With r2SCAN+rVV10 shifted to the HSE06 gap, we obtain for C4H16Cl2N8NiS4 [I4] an onset of direct absorption at 1 per μm of 4.29 eV, a calculated onset above band gap of 0.61 eV, an onset of direct absorption at 10 per μm of 4.51 eV, a direct absorption at 589 nm of 0.00 per μm and an efficiency of an ideal solar cell 0.5 μm thick by direct absorption of 0.1 %. With DFT (r2SCAN), we obtain for RbK2AgF4 [Cmcm] a calculated band gap of 3.16 eV. With DFT (r2SCAN), we obtain for Y4InC2S [P-6m2] a bulk modulus of 87 GPa. Calculations on trigonal Rb3CaMn2Cl9 [#164] with hybrid DFT (HSE06) yield a calculated band gap of 5.77 eV.